Ni(acac)2 adsorbed on Al/Ni-terminated NiAl(110) precovered with 12.2 Al per nm², 1.64 nm² cell, acac: acetylacetonate by rev-vdW-DF2 (remark: an adsorbed state may be short-lived) → maximum Ni–O bond distance in the adsorbate 2.09 Å